First-principles data

rhombohedral Ca4As2ClI in R-3m was studied in mBEEF, where its conduction-band effective mass equals 0.52 mₑ.
Within optB88-vdW, monoclinic Tl2SnCd2Te4 in C2/m is found to have a conduction-band effective mass of 0.17 mₑ.
monoclinic ordered Al0.5In0.5F2 in C2/c was studied in DFT (PBEsol), where its conduction-band effective mass equals 0.77 mₑ.
monoclinic Fr2Na3I5 in C2/m was studied in HLE17, where its conduction-band effective mass equals 0.36 mₑ.
Within SCAN+rVV10, tetragonal CdMg4S4Se in I-4m2 is found to have a conduction-band effective mass of 0.26 mₑ.
Within r2SCAN+rVV10+SOC, monoclinic ZnSbS3 in C2/m is found to have a conduction-band effective mass of 0.60 mₑ.
RbSrRhF6 in P312 was studied in hybrid DFT (HSE06) (remark: doubtful), where its conduction-band effective mass equals 4.88 mₑ.
monoclinic Mg2ZnC3N6 in C2/m was studied in DFT (PBEsol) (remark: doubtful: it relaxed to a cell whose proportions differ from the given one's by over 8%), where its conduction-band effective mass equals 0.96 mₑ.